Computed values

TaMoN in P4/nmm; DFT-PBEsol (remark: not checked against measurements; the lattice has imaginary phonons at 295 K in one or more functionals); a-axis ρ₀λ figure of merit in the constant-mean-free-path approximation: 9.01 ×10⁻¹⁶ Ω m²; ρ₀λ product along c (constant mean free path approximation): 64.3 ×10⁻¹⁶ Ω m²; orientation-averaged ρ₀λ figure of merit in the constant-mean-free-path approximation: 12.6 ×10⁻¹⁶ Ω m²
PtTe2 in P-3m1, r2SCAN structure; r2SCAN with spin–orbit coupling (remark: without dispersion, so weakly bound layers or chains may lie too far apart); a-axis ρ₀λ figure of merit in the constant-mean-free-path approximation: 24.8 ×10⁻¹⁶ Ω m²; ρ₀λ product along c (constant mean free path approximation): 22.4 ×10⁻¹⁶ Ω m²; resistivity times electron mean free path (same λ for all states, from the directional mean of the conductivity): 24.0 ×10⁻¹⁶ Ω m²
monoclinic PdBi in P2₁/c, monoclinic, structure optimized with r2SCAN, axes chosen so that b > c > a; r2SCAN with spin–orbit coupling; resistivity times electron mean free path (same λ for all states, from the directional mean of the conductivity): 16.7 ×10⁻¹⁶ Ω m²
L12 ScPd₃ in Pm3̄m, cubic; DFT-PBEsol (remark: not checked against measurements); ρλ at constant λ: 11.2 ×10⁻¹⁶ Ω m²
Re3P4 in C2/m, r2SCAN structure, axes b < c < a; r2SCAN with spin–orbit coupling; resistivity times electron mean free path (same λ for all states, from the directional mean of the conductivity): 20.5 ×10⁻¹⁶ Ω m²
tetragonal Ti₂Ag in I4/mmm, tetragonal, structure optimized with r2SCAN; DFT-PBEsol; a-axis ρ₀λ figure of merit in the constant-mean-free-path approximation: 16.8 ×10⁻¹⁶ Ω m²; ρ₀λ product along c (constant mean free path approximation): 10.2 ×10⁻¹⁶ Ω m²; resistivity times electron mean free path (same λ for all states, from the directional mean of the conductivity): 13.8 ×10⁻¹⁶ Ω m²
hexagonal AuCd₃ in P6₃cm, hexagonal, structure optimized with r2SCAN; r2SCAN with spin–orbit coupling; a-axis ρ₀λ figure of merit in the constant-mean-free-path approximation: 15.6 ×10⁻¹⁶ Ω m²; ρ₀λ product along c (constant mean free path approximation): 20.0 ×10⁻¹⁶ Ω m²; resistivity times electron mean free path (same λ for all states, from the directional mean of the conductivity): 16.9 ×10⁻¹⁶ Ω m²
CuAl2-type Cr₂B, structure optimized with r2SCAN; DFT-PBEsol (remark: the lattice has imaginary phonons at 295 K in one or more functionals); a-axis ρ₀λ figure of merit in the constant-mean-free-path approximation: 10.7 ×10⁻¹⁶ Ω m²; ρ₀λ product along c (constant mean free path approximation): 5.27 ×10⁻¹⁶ Ω m²; resistivity times electron mean free path (same λ for all states, from the directional mean of the conductivity): 7.98 ×10⁻¹⁶ Ω m²
tetragonal Ta₃B₂ in P4/mbm, tetragonal, structure optimized with r2SCAN; r2SCAN with spin–orbit coupling; a-axis ρ₀λ figure of merit in the constant-mean-free-path approximation: 18.9 ×10⁻¹⁶ Ω m²; ρ₀λ product along c (constant mean free path approximation): 11.5 ×10⁻¹⁶ Ω m²; resistivity times electron mean free path (same λ for all states, from the directional mean of the conductivity): 15.5 ×10⁻¹⁶ Ω m²
C40 TaSi₂; LAK (remark: not checked against measurements); a-axis ρ₀λ figure of merit in the constant-mean-free-path approximation: 19.0 ×10⁻¹⁶ Ω m²; ρ₀λ product along c (constant mean free path approximation): 20.7 ×10⁻¹⁶ Ω m²; orientation-averaged ρ₀λ figure of merit in the constant-mean-free-path approximation: 19.6 ×10⁻¹⁶ Ω m²
hexagonal Rh₅B₄ in P6₃/mmc, hexagonal, structure optimized with r2SCAN; hybrid DFT (HSE06); a-axis ρ₀λ figure of merit in the constant-mean-free-path approximation: 16.4 ×10⁻¹⁶ Ω m²; ρ₀λ product along c (constant mean free path approximation): 14.8 ×10⁻¹⁶ Ω m²; resistivity times electron mean free path (same λ for all states, from the directional mean of the conductivity): 15.8 ×10⁻¹⁶ Ω m²
hexagonal Ti₂PbC in P6₃/mmc, hexagonal; DFT-PBEsol (remark: not checked against measurements); a-axis ρ₀λ figure of merit in the constant-mean-free-path approximation: 9.77 ×10⁻¹⁶ Ω m²; ρ₀λ product along c (constant mean free path approximation): 32.3 ×10⁻¹⁶ Ω m²; orientation-averaged ρ₀λ figure of merit in the constant-mean-free-path approximation: 12.7 ×10⁻¹⁶ Ω m²
tetragonal Mg₂Ir₅AlB₂ in P4/mbm, tetragonal, structure optimized with r2SCAN; r2SCAN with spin–orbit coupling; a-axis ρ₀λ figure of merit in the constant-mean-free-path approximation: 30.8 ×10⁻¹⁶ Ω m²; ρ₀λ product along c (constant mean free path approximation): 9.89 ×10⁻¹⁶ Ω m²; resistivity times electron mean free path (same λ for all states, from the directional mean of the conductivity): 18.1 ×10⁻¹⁶ Ω m²
orthorhombic Y₃Pt₂Ga₉ in Immm, orthorhombic, r²SCAN geometry, a < b < c setting; DFT-PBEsol; a-axis ρ₀λ figure of merit in the constant-mean-free-path approximation: 15.9 ×10⁻¹⁶ Ω m²; resistivity–mean free path product for transport along b, constant-λ approximation: 17.7 ×10⁻¹⁶ Ω m²; ρ₀λ product along c (constant mean free path approximation): 36.0 ×10⁻¹⁶ Ω m²; resistivity times electron mean free path (same λ for all states, from the directional mean of the conductivity): 20.4 ×10⁻¹⁶ Ω m²
tetragonal Ni₃P in I4̄, tetragonal, structure optimized with r2SCAN; DFT-PBEsol; a-axis ρ₀λ figure of merit in the constant-mean-free-path approximation: 25.2 ×10⁻¹⁶ Ω m²; ρ₀λ product along c (constant mean free path approximation): 10.2 ×10⁻¹⁶ Ω m²; resistivity times electron mean free path (same λ for all states, from the directional mean of the conductivity): 16.9 ×10⁻¹⁶ Ω m²
B82-Zr₂Al, structure optimized with r2SCAN; DFT-PBEsol; a-axis ρ₀λ figure of merit in the constant-mean-free-path approximation: 14.7 ×10⁻¹⁶ Ω m²; ρ₀λ product along c (constant mean free path approximation): 9.42 ×10⁻¹⁶ Ω m²; resistivity times electron mean free path (same λ for all states, from the directional mean of the conductivity): 12.4 ×10⁻¹⁶ Ω m²
orthorhombic MgGa₂ in Pbam, orthorhombic, r2SCAN-optimized geometry with lattice parameters c < a < b; r2SCAN with spin–orbit coupling; a-axis ρ₀λ figure of merit in the constant-mean-free-path approximation: 19.5 ×10⁻¹⁶ Ω m²; resistivity–mean free path product for transport along b, constant-λ approximation: 32.5 ×10⁻¹⁶ Ω m²; ρ₀λ product along c (constant mean free path approximation): 12.0 ×10⁻¹⁶ Ω m²; resistivity times electron mean free path (same λ for all states, from the directional mean of the conductivity): 18.1 ×10⁻¹⁶ Ω m²
CaCo2Si2 in I4/mmm, r2SCAN structure; DFT-PBEsol; a-axis ρ₀λ figure of merit in the constant-mean-free-path approximation: 16.9 ×10⁻¹⁶ Ω m²; ρ₀λ product along c (constant mean free path approximation): 12.3 ×10⁻¹⁶ Ω m²; resistivity times electron mean free path (same λ for all states, from the directional mean of the conductivity): 15.0 ×10⁻¹⁶ Ω m²
hexagonal LuRhSn in P6̄2m, hexagonal, structure optimized with r2SCAN; DFT (r2SCAN); a-axis ρ₀λ figure of merit in the constant-mean-free-path approximation: 21.9 ×10⁻¹⁶ Ω m²; ρ₀λ product along c (constant mean free path approximation): 13.2 ×10⁻¹⁶ Ω m²; resistivity times electron mean free path (same λ for all states, from the directional mean of the conductivity): 18.0 ×10⁻¹⁶ Ω m²
Mg3Ni2Ga in Fd-3m, r2SCAN structure; DFT-PBEsol; ρλ at constant λ: 15.2 ×10⁻¹⁶ Ω m²
rhombohedral ScRh₃Si₇ in R3̄c, rhombohedral, structure optimized with r2SCAN; hybrid DFT (HSE06); a-axis ρ₀λ figure of merit in the constant-mean-free-path approximation: 72.0 ×10⁻¹⁶ Ω m²; ρ₀λ product along c (constant mean free path approximation): 193 ×10⁻¹⁶ Ω m²; resistivity times electron mean free path (same λ for all states, from the directional mean of the conductivity): 90.9 ×10⁻¹⁶ Ω m²
orthorhombic MoP₂ in Cmc2₁, orthorhombic, structure optimized with r2SCAN, axes chosen so that b > c > a; LAK; a-axis ρ₀λ figure of merit in the constant-mean-free-path approximation: 47.2 ×10⁻¹⁶ Ω m²; resistivity–mean free path product for transport along b, constant-λ approximation: 97.5 ×10⁻¹⁶ Ω m²; ρ₀λ product along c (constant mean free path approximation): 36.1 ×10⁻¹⁶ Ω m²; resistivity times electron mean free path (same λ for all states, from the directional mean of the conductivity): 50.7 ×10⁻¹⁶ Ω m²
Y3SnC in Pm-3m, r2SCAN structure; hybrid DFT (HSE06); ρλ at constant λ: 22.0 ×10⁻¹⁶ Ω m²
rhombohedral Ni₃AuSi₆ in R3̄m, rhombohedral, structure optimized with r2SCAN; DFT (r2SCAN); a-axis ρ₀λ figure of merit in the constant-mean-free-path approximation: 13.1 ×10⁻¹⁶ Ω m²; ρ₀λ product along c (constant mean free path approximation): 63.6 ×10⁻¹⁶ Ω m²; resistivity times electron mean free path (same λ for all states, from the directional mean of the conductivity): 17.8 ×10⁻¹⁶ Ω m²
A15 Mo₃Os, structure optimized with r2SCAN; DFT-PBEsol; ρλ at constant λ: 7.74 ×10⁻¹⁶ Ω m²
cubic ScPd₂Ga in Fm3̄m, cubic, structure optimized with r2SCAN; DFT (r2SCAN) (remark: the lattice has imaginary phonons at 295 K in one or more functionals); ρλ at constant λ: 9.53 ×10⁻¹⁶ Ω m²
orthorhombic SrNbO₃ in Pnma, orthorhombic, structure optimized with r2SCAN, axes chosen so that b > c > a; DFT (r2SCAN); a-axis ρ₀λ figure of merit in the constant-mean-free-path approximation: 14.6 ×10⁻¹⁶ Ω m²; resistivity–mean free path product for transport along b, constant-λ approximation: 14.9 ×10⁻¹⁶ Ω m²; ρ₀λ product along c (constant mean free path approximation): 14.9 ×10⁻¹⁶ Ω m²; resistivity times electron mean free path (same λ for all states, from the directional mean of the conductivity): 14.8 ×10⁻¹⁶ Ω m²
Pt7Cu in Fm-3m, r2SCAN structure; hybrid DFT (HSE06); ρλ at constant λ: 5.58 ×10⁻¹⁶ Ω m²
W2N in I41/amd; r2SCAN with spin–orbit coupling (remark: not checked against measurements; the phonons aren't converged; the lattice has imaginary phonons at 295 K in one or more functionals); a-axis ρ₀λ figure of merit in the constant-mean-free-path approximation: 8.40 ×10⁻¹⁶ Ω m²; ρ₀λ product along c (constant mean free path approximation): 11.3 ×10⁻¹⁶ Ω m²; orientation-averaged ρ₀λ figure of merit in the constant-mean-free-path approximation: 9.18 ×10⁻¹⁶ Ω m²
cubic TiRh₃ in Pm3̄m, cubic, structure optimized with r2SCAN; DFT (r2SCAN); ρλ at constant λ: 7.11 ×10⁻¹⁶ Ω m²
tetragonal BaIr₂P₂ in I4/mmm, tetragonal, structure optimized with r2SCAN; DFT (r2SCAN); a-axis ρ₀λ figure of merit in the constant-mean-free-path approximation: 14.6 ×10⁻¹⁶ Ω m²; ρ₀λ product along c (constant mean free path approximation): 16.0 ×10⁻¹⁶ Ω m²; resistivity times electron mean free path (same λ for all states, from the directional mean of the conductivity): 15.0 ×10⁻¹⁶ Ω m²
hexagonal SnNb₃S₆ in P6₃22, hexagonal, structure optimized with r2SCAN; hybrid DFT (HSE06); a-axis ρ₀λ figure of merit in the constant-mean-free-path approximation: 25.7 ×10⁻¹⁶ Ω m²; ρ₀λ product along c (constant mean free path approximation): 406 ×10⁻¹⁶ Ω m²; resistivity times electron mean free path (same λ for all states, from the directional mean of the conductivity): 37.4 ×10⁻¹⁶ Ω m²